Computed values

Task: estimate the HSE06 result for a Si dangling bond (backed by three Si, a centre of the Pb family) with added SH near the interface of Si4O5N2 on Si(001) (0.9 Å into the Si from interface 1) (remark: one site in one model).
Answer: net spin moment, q = 0 0.00 Bohr magnetons